Y₆Zn₃Al₂Ga [Immm, No. 71]; optB86b-vdW; N(E) within ~0.4 eV of E_F 0.646 states/eV per atom
Hf₃P₄ [R3̄m, No. 166]; HSE06; theoretical band gap 0.00 eV
C₂INO [P1̄, No. 2], at p = 4 GPa; r2SCAN+D3(BJ); atomic volume 16.4 Å³/atom
SiS2 [Fdd2]; GAM; ΔH_f -0.61 eV atom⁻¹ [measured: SiS2 (Ibam): formation enthalpy -250.6 kJ/mol (298 K)]
ordered Mo₀.₅W₀.₅Te₂ [Pmm2, No. 25]; vdW-DF3-opt2; largest normal-mode wavenumber at the simulation cell's Brillouin-zone center 277.4 cm^-1
Cd₆MgS₇ [R3m, No. 160]; HSE06; theoretical E_g^dir 2.332 eV
Sc4As3Sb [Cmmm]; PET-OMAD-S (machine-learned potential) (remark: without LO-TO splitting); highest-frequency Γ mode without LO–TO splitting 284 cm^-1
ScInSe₃ [P2₁/m, No. 11]; PBEsol; ΔH_f -1.09 eV atom⁻¹